Simulation summary

[HSE] Cu2(SeO3)2·H2O (space group P21/c): size of the largest magnetic moment inside any copper atomic sphere = 0.78 μ_B